Calculations on TiCrAs (P6̄2m) with PBEsol yield a volume of 13.6 Å^3/atom. Calculations on AlTi₃N₅ (P3m1) with r2SCAN yield a crystallographic density Dx of 4.16 g/cm^3, an E_hull (compound itself excluded from the hull) of 70 meV per atom, a cohesive energy per atom of 6.24 eV/atom and a DOS at the Fermi level of 0.26 per eV per atom.